{"compound": "Y3Au2Ga7", "space_group": "Cmmm", "method": "r²SCAN", "DOS(E_F) [per eV per atom]": 0.39}